Mo12IrNiAl2 in Pmm2, neutral N interstitial, 32-atom cell; LDA; density of states within about 0.4 eV of the Fermi level 0.742 states/eV per atom
(11-20) trigonal Ga2CuNi3Zr2 surface in P3m1, 4.1 Å film; r²SCAN; density of states within about 0.2 eV of the Fermi level 0.780 states/eV per atom
rhombohedral cadmium metastannate; HSE; computed widest gap near the Fermi level 2.839 eV; computed gap between filled and empty levels 2.839 eV [observed: band gap 3.07 eV (ilmenite)]
(001) tetragonal Fr5HF4 surface in I4/m, 6.1 Å film; r²SCAN; computed smallest direct gap 2.966 eV
BeZnCuGaS4 in I-4; HSE12s; computed band gap 3.55 eV
(100) tetragonal In3Ni surface in P4_2/mnm, 10.1 Å film; HSEsol; density of states within about 0.2 eV of the Fermi level 0.416 states/eV per atom
defect stannite ZnGa2Se4 in I-42m, Ge substituting for Ga, 1 in 10; r2SCAN+D3(BJ)-ATM; substitution energy 1.98 eV
rhombohedral AlCr3FeMgO8 in R3m, fluorine dopant on an oxygen site (FO) (next to 3 Cr and 1 Fe), 1 in 16; SCAN+rVV10 (remark: not the ground state); density of states within about 0.4 eV of the Fermi level 0.241 states/eV per atom; spin polarisation near the Fermi level -72.06 %; net spin moment of the cell 25.01 μB; largest spin moment on one atom 3.467 μB
(10-10) hexagonal Sn3Ru2Ti3 surface in P-62m, 18.8 Å film; r²SCAN; density of states within about 0.2 eV of the Fermi level 0.573 states/eV per atom
orthorhombic Sn2InAu4 in Pbam; GGA-PBEsol (remark: without LO-TO splitting); top optical phonon 166 cm⁻¹
15R-silicon carbide, platinum dopant on a silicon site (PtSi) (site 4 of 5), 1 in 35; GGA-PBEsol; substitution energy 5.13 eV
Pd6S in P-31c, neutral Pd interstitial, 42-atom cell; r²SCAN; largest shift of a host atom 0.408 Å
(100) tetragonal VTa2Si2 surface in P4/mbm, 12.9 Å film; WC (remark: doubtful: it includes the strain energy of another functional's geometry); surface energy 2.81 J/m²
(100) tetragonal InAu2Ni surface in I4/mmm, 6.1 Å film; HISS (remark: doubtful: it includes the strain energy of another functional's geometry); surface energy 1.16 J/m²
(010) orthorhombic barium manganese fluoride surface in Cmc2_1, 7.5 Å film; HSEsol (remark: not the ground state); electron affinity 1.55 eV
Ca4MgAg3 in P4/mmm, neutral Ag-on-Mg antisite, 32-atom cell; GGA-PBEsol; density of states within about 0.4 eV of the Fermi level 0.712 states/eV per atom